First-principles data

Within DFT (PBEsol), MgZn3Se3Te in R3m, rhombohedral (remark: without LO-TO splitting) is found to have a maximum zone-center phonon frequency (no LO-TO splitting) of 287 cm^-1.
Pd4AuZn5 in P4/mmm, tetragonal was studied in r2SCAN+rVV10, where its DOS near EF (about ±0.4 eV) equals 0.262 states/eV per atom.
A neutral vacancy on the S sublattice (v_S) (next to 1 Hf and 2 V) in a sheet of Hf2VS4Te2 (relative to the pure elements, supercell of 27 atoms) was studied in r2SCAN+D3(BJ) (remark: doubtful: it includes the strain energy of another functional's geometry), where its ΔEf equals 1.76 eV.
Tl2TeCl2Br4(001) surface in C2/m, monoclinic (12.1 Å thin film) was studied in mTASK, where its ionisation energy equals 6.42 eV.
A neutral Ti antisite on the Hf site (Ti_Hf) in Hf3Ti4TaN8 in R-3m, rhombohedral (32-atom supercell) was studied in DFT (PBEsol), where its DOS near EF (about ±0.4 eV) equals 0.394 states/eV per atom.
A C dopant on a N site (C_N) in Zr3GeN in Cmcm, orthorhombic (substitution level 1/6) was studied in DFT-LDA (remark: doubtful: it includes the strain energy of another functional's geometry), where its substitutional energy equals 2.72 eV.
SrRuTeO6 in P312 was studied in HSE06 hybrid DFT, where its average volume per atom equals 14.1 Å3/atom.
Na4UO5(001) surface in I4/m, tetragonal (9.2 Å thin film) was studied in r2SCAN+D3(BJ) (remark: doubtful: it includes the strain energy of another functional's geometry), where its surface energy σ equals 0.79 J m-2.
Within r2SCAN+rVV10+SOC, an In dopant on a Pb site (In_Pb) (next to 3 S and 3 Te) in Pb7S2Te5 in P-1, triclinic (substitution level 1/14) is found to have a substitutional energy of 0.18 eV.
PbSnTe2(11-20) surface in R3m, rhombohedral (6.6 Å thin film) was studied in r2SCAN meta-GGA, where its calculated E_gap equals 0.70 eV.
A neutral Te-on-Se antisite (site 3 of 3) in TiMoSe3Te in P3m1 (24-atom cell, from the pure elements) was studied in rVV10, where its ΔEf equals 0.72 eV.
Within DFT (PBEsol), SrCaPI in R3m, rhombohedral is found to have a single-crystal elastic constant C13 of 19.75 GPa, a single-crystal elastic constant C33 of 52.19 GPa, a single-crystal elastic constant C44 of 19.65 GPa and a Hill-averaged Poisson ratio of 0.245.